DFT results

[HSE06 on r²SCAN geometries] amorphous-phase InGaZnO4, Zn atom (bonded to 6 O; to 5 O without the defect; 3.24 Å from the defect) at an O vacancy (charge 0; the missing O was bonded to 1 In, 1 Ga and 2 Zn; nearest metals Ga at 1.7 Å, Zn at 1.8 Å, Zn at 2.3 Å, In at 2.4 Å and Zn at 3.2 Å) (remark: such values missed their lab check; a learned potential made the glass): ⁶⁷Zn quadrupole coupling constant (C_Q) = -5.3 MHz
[r²SCAN+rVV10] anatase-phase TiO2 with 1 Ca substituted for Ti and 2 H inserted interstitially in a cell of 8 formula units, most stable configuration found, fully relaxed cell, P1 symmetry (remark: not checked against measurements): min(a, b, c) = 3.728 angstrom, length of the intermediate cell axis = 3.810 angstrom, longest unit-cell edge = 10.240 angstrom, volume per formula unit = 36.36 Å3, maximum deviation of the atoms from their ideal crystallographic positions = 0.91 angstrom